First-principles data

## Pd2PtCu2Au2 (C2/m)
r²SCAN results
reflectance (λ = 450 nm): 57 %
reflectance (λ = 550 nm): 62 %
reflectance (λ = 633 nm): 66 %
reflectance (λ = 650 nm): 67 %

## MnFe (Pmma)
r²SCAN results
reflectance (λ = 450 nm): 53 %
reflectance (λ = 550 nm): 55 %
reflectance (λ = 633 nm): 54 %
reflectance (λ = 650 nm): 53 %

## AuSbTe$_2$ (No. 166)
r2SCAN+rVV10 results
reflectance (λ = 450 nm): 84 %
reflectance (λ = 550 nm): 84 %
reflectance (λ = 633 nm): 83 %
reflectance (λ = 650 nm): 82 %

## GaRhCoV (No. 216)
r²SCAN results
reflectance (λ = 450 nm): 59 %
reflectance (λ = 550 nm): 61 %
reflectance (λ = 633 nm): 53 %
reflectance (λ = 650 nm): 52 %